Calculations on YPdAu2 [Fmmm] with r2SCAN yield a mean Bader basin volume (Y) of 13.5 Å³, a mean Bader basin volume (Pd) of 19.0 Å³ and a mean Bader basin volume (Au) of 21.3 Å³.